Calculated properties

HSE06 run on In₅IrCe (P4/mmm), Ga-for-In substitution (12-fold site), 1 of 20 replaced finished: density of states N(E) averaged over approximately EF ± 0.4 eV = 0.290 states/eV per atom, degree of spin polarisation around EF = -3.99 %, maximum local spin moment = 0.966 μ_B
HSE06 run on K2MgC2O6 (R-3m), neutral C vacancy, 33-atom cell finished: computed energy of the lowest unoccupied state relative to the highest occupied state = 2.450 eV, M_tot per cell = 4 μ_B, maximum local spin moment = 1.395 μ_B